| compound | space group | system | theory | remark | result |
|---|---|---|---|---|---|
| wurtzite AlN | - | Ti_{Al}–S_{N} pair, charge +1, spin 1/2, about Cs symmetry, nucleus: Al with 4 N at 1.86 to 1.94 Å, 2.76 Å from the atom with the most spin, mean of 2 alike | r2SCAN on HSE06 geometries | the sign means little, as η is near 1 | quadrupole coupling eQVzz/h of ²⁷Al -4.55 MHz |
| Ni(CO)4 adsorbed on Ni-terminated δ-Ni2Si(100) (axes b < a < c) precovered with 5.7 CH3 per nm² | - | supercell area of 1.05 nm² | rev-vdW-DF2 | this method missed its lab check on clean surfaces; the layer rearranges into a higher form than its reference, and a lower one may exist; it may split as it lands | adsorption energy (negative if bound) -1.35 eV |
| strontium and silicon co-doped zinc blende AlN, 12.5 at.% Sr and 12.5 at.% Si on the cation sublattice | - | fully relaxed, single Al36Sr6Si6N48 SQS | r2SCAN+rVV10 | not checked against measurements | energy relative to the wurtzite phase 29.7 meV per formula unit |
| amorphous In-Ga-Zn oxide (In:Ga:Zn = 5:1:6) | - | In atom (bonded to 5 O; to 6 O without the defect; 2.33 Å from the defect) at an O vacancy (charge +2; the missing O was bonded to 3 In; nearest metals In at 2.1 Å, In at 2.3 Å, In at 2.4 Å, In at 3.0 Å and In at 3.2 Å) | r²SCAN | such values missed their lab check, which had only other elements; a learned potential made the glass | quadrupole coupling C_Q of ¹¹⁵In -242 MHz; field-gradient asymmetry η 0.40 |
| MeOH adsorbed on bare Ni(100) | - | coverage 1.04 per nm², intact | r2SCAN+rVV10 | this method missed its lab check | adsorption energy (negative if bound) -1.03 eV |
| clean Al(111) surface | - | O atom (bonded to 3 Al of the surface) of the adsorbed product of the step OMe* → O* + CH3* (earlier: OMe is adsorbed alone), θ = 0.91 nm⁻² | r2SCAN ΔSCF on r2SCAN+rVV10 geometries | not checked against measurements; the product may have lower forms | core-level O 1s binding-energy shift (relative to O bonded to H and C in gaseous MeOH, after adding the adsorbate-free surface's work function) -4.08 eV; initial-state part of the O 1s shift (relative to O bonded to H and C in gaseous MeOH, after adding the adsorbate-free surface's work function) 0.31 eV; final-state (screening) part of the O 1s shift (relative to O bonded to H and C in gaseous MeOH, after adding the adsorbate-free surface's work function) -4.39 eV |
| diamond (C) | - | S_{C}–S_{C} pair, charge 0, C2h but nearly D3d symmetry, atom: one of the defect's two S, with 1 S and 3 C as neighbours | r²SCAN | - | on-site force constant (stiffest axis, with all other atoms held) 119.9 eV/Å²; on-site force constant (middle axis, with all other atoms held) 28.7 eV/Å²; on-site force constant (softest axis, with all other atoms held) 26.3 eV/Å² |
| single Ga_Ti substitution 4.2 Å below the (100) surface of TiN | - | - | RPBE on rescaled rev-vdW-DF2 geometries | the same calculation in rev-vdW-DF2 missed its lab check on pure metals | substitution energy (Ga taken from gaseous GaH3 minus 3/2 H2, Ti returned to solid Ti) 3.11 eV |
| aq. reaction producing AsH3 + AlBrCl2(H2O) from HBr + AlCl2(AsH2)(H2O) | - | in pure water, 1 M undissociated molecules, continuum solvation only | ωB97M-V/SMD//B3LYP-D4 | checked against only a few measurements | Gibbs energy of reaction at 25 °C -106.5 kJ/mol; electronic energy of reaction -105.1 kJ/mol |
| dissociation step *CHC(O)CCHCHC → *CCHCHCCO + *CH on the (111) facet of Pt | - | - | rev-vdW-DF2 | this method missed its lab check | activation barrier from the adsorbed reactant 0.90 eV |
| gas-phase abstraction from B(CH3)3 by CH3 to form B(CH2)(CH3)2 and CH4 | - | - | PBE0-D3(BJ)//ωB97X-D3(BJ) | - | reaction enthalpy at 298 K -36.7 kJ/mol |
| tantalum (110) surface, bare before adsorption, with 9.8 × 10¹⁴ O atoms/cm² adsorbed | - | reaction O(g) → O(surface), 0.92 nm² supercell | RPBE//r2SCAN+rVV10 | r2SCAN+rVV10 missed its lab check | mean reaction energy (from zero up to this coverage) -7.28 eV |
| ZrHfO4 | Pc | C_{O}–Al_{Zr} pair, polar orthorhombic phase, Hf and Zr in alternate (001) planes, charge 0, spin 1/2, on the O site with 1 Hf and 2 Zr at a mean 2.11 Å, about C1 symmetry, nucleus: O with 2 Hf at 2.03 to 2.14 Å and 1 Zr at 2.09 Å, 2.73 Å from the atom with the most spin | HSE | - | net p spin on the atom (in its PAW sphere) 0.019 electrons |
| fluorinated anatase TiO2(101), with 5.2 terminal F and 5.2 bridging F per nm², after replacing 3.4 O per nm² by 2 F each | - | 1.16 nm² cell | r2SCAN+rVV10 | a rebuilt layer, which a real surface needn't reach | shift of the vacuum level from the unmodified surface (against the potential deep in the slab) 0.10 eV |
| amorphous GaZnO_x (Ga/Zn = 1/2) | - | O atom (bonded to 1 Ga and 2 Zn; 2.77 Å from the defect) at an O vacancy (charge +2; the missing O was bonded to 2 Ga and 2 Zn; nearest metals Zn at 2.1 Å, Ga at 2.5 Å, Ga at 2.6 Å, Ga at 2.6 Å and Zn at 2.7 Å) | r²SCAN | such values missed their lab check; a learned potential made the glass | quadrupole coupling C_Q of ¹⁷O 3.22 MHz; field-gradient asymmetry η 0.75 |
| a-InGaZnO4 (cooling rate 3 K/ps) | - | O atom (bonded to 2 In and 1 Zn; 3.84 Å from the defect) at an O vacancy holding one H (charge -1; as H on metal; the missing O was bonded to 3 Ga; nearest metals Ga at 1.7 Å, Ga at 2.0 Å, Ga at 2.2 Å, Ga at 3.0 Å and Zn at 3.3 Å) | r²SCAN | not checked against measurements; a learned potential made the glass; metals trap two of the electrons, and in HSE06 such forms are almost never as stable as charge +1; without the cell's charged background, about 0.2 eV higher per unit of positive charge; with the core hole its sign may differ | initial-state O 1s binding-energy shift (relative to its element's mean in the defect-free film) -0.14 eV; initial-state O 1s binding-energy shift (relative to the same atom without the defect) 0.09 eV |